{"compound": "CaMn2Co5", "space_group": "P4/nmm", "method": "r2SCAN meta-GGA", "heat of formation [eV per atom]": 0.12}
{"compound": "Ta₂VN₅", "space_group": "#63", "method": "r2SCAN meta-GGA", "heat of formation [eV per atom]": -1.02}
{"compound": "Gd₄O₅", "space_group": "#108", "method": "r2SCAN+rVV10", "heat of formation [eV per atom]": -3.46}
{"compound": "Cr₂Mn₂Fe₂Si₅", "space_group": "#72", "method": "DFT (PBEsol)", "heat of formation [eV per atom]": -0.43}